Σ17(410) grain boundary in Cu with vacancies at both the loose site and the tight site | DFT (r2SCAN) | energy of segregation per defect: -0.347 eV | GB energy: 1.99 J m-2 | GB expansion e$_{GB}$: 0.903 Å | specific resistance: 0.2785 fΩ m²